Simulation summary

- amorphous gallium zinc oxide with an atomic Ga:Zn ratio of 5:1, Ga atom (neighbours O at 1.83, 1.87, 1.90 and 1.99 Å; nearest metal Ga at 2.92 Å; 2.13 Å from the defect) at an O vacancy (charge +1; the missing O was bonded to 3 Ga; nearest metals Ga at 1.9 Å, Ga at 2.1 Å, Ga at 2.9 Å, Ga at 3.0 Å and Zn at 3.5 Å): DFT (r2SCAN) (remark: not checked against measurements; a learned potential made the glass; this method's Ga and In couplings were 30 to 70% too small in two measured radicals; the isotropic part lacks core polarization; this form is never the stable one in HSE06) isotropic hyperfine parameter for ⁶⁹Ga 289 MHz, smallest-magnitude principal component of the ⁶⁹Ga HFC tensor 270 MHz, intermediate-magnitude principal component of the gallium-69 hyperfine interaction 272 MHz, largest-magnitude principal value of the ⁶⁹Ga hyperfine tensor 325 MHz
- symmetric Σ5 [001] tilt grain boundary on the (210) plane of CsCl-type RuAl containing Cu in place of Al, with 0.84 solute atoms per square nanometre: DFT (r2SCAN) (remark: not checked against measurements) E_seg (best site, relative to the matching site in bulk RuAl, negative if bound) -0.51 eV
- otherwise clean GaAs(110), reaction C2H5* + H* → C2H6(g) (recombinative desorption) at two bonded surface atoms (Ga-C2H5 and As-H), 1.35 nm² cell: RPBE//r2SCAN+rVV10 (remark: r2SCAN+rVV10 missed its lab check on barriers; a higher saddle may lie on the way) forward activation energy 1.44 eV, reverse activation barrier measured from the adsorbed final state 2.02 eV
- amorphous phase of In-Ga-Zn-O with 1:2:1 cation stoichiometry, 99 O atoms, quenched, defect-free, sample ID 7: DFT (r2SCAN) (remark: not checked against measurements; a learned potential made the glass) avg. O 1s ΔBE vs. overall mean (initial state, 10 sites bonded to 2 In + 1 Ga + 1 Zn) -0.02 eV, site-averaged O 1s binding energy shift ΔEB without final-state effects for the 13 atoms with a first coordination shell of 1 In and 2 Ga, relative to the overall O average -0.12 eV, avg. O 1s ΔBE vs. overall mean (initial state, 5 sites bonded to 1 In + 2 Ga + 1 Zn) 0.34 eV, avg. O 1s ΔBE vs. overall mean (initial state, 14 sites bonded to 1 In + 1 Ga + 1 Zn) -0.35 eV, avg. O 1s ΔBE vs. overall mean (initial state, 3 sites bonded to 1 In + 1 Ga + 2 Zn) 0.17 eV
- m-HfO2, calcium-vacancy pair (CaHf–VO), charge -1, spin 1/2, on the O site with 3 Hf at a mean 2.08 Å, about C1 symmetry, nucleus: Hf with 7 O at 2.04 to 2.25 Å, 3.38 Å from the atom with the most spin: hybrid DFT (HSE06) Voronoi spin population of the atom 0.006 electrons, d contribution to the site's PAW-sphere spin magnetisation 0.006 electrons
- cubic diamond (C), nickel at a substitutional site (NiC), charge +1, spin 1/2, about C2v symmetry, nucleus: C with 4 C at 1.52 to 1.55 Å, 3.91 Å from the atom with the most spin, mean of 2 alike: hybrid DFT (HSE06) isotropic HFCC for ¹³C 23.7 MHz, dipolar ¹³C hyperfine coupling constant T (A∥ = a_iso + 2T) 4.06 MHz, Voronoi spin population of the atom 0.030 electrons, s contribution to the site's PAW-sphere spin magnetisation 0.004 electrons, p contribution to the site's PAW-sphere spin magnetisation 0.019 electrons
- the reaction CuI* + H* → Cu* + HI* on Al/Cu-terminated θ-CuAl2(101): RPBE//rev-vdW-DF2 (remark: this method puts whole depositions too far uphill) ΔE of reaction with adsorbates at infinite separation 1.47 eV
- amorphous In-Zn oxide (In:Zn = 1:5), O atom (bonded to 2 In and 2 Zn; 3.18 Å from the defect) at interstitial H (charge +1; as a hydroxyl; nearest metals Zn at 2.2 Å, Zn at 2.4 Å, Zn at 2.5 Å, Zn at 2.6 Å and Zn at 3.0 Å): LAK on r2SCAN geometries (remark: such values missed their lab check; a learned potential made the glass; includes a lasting rearrangement of the glass) nuclear quadrupole coupling constant C_Q of ¹⁷O 2.34 MHz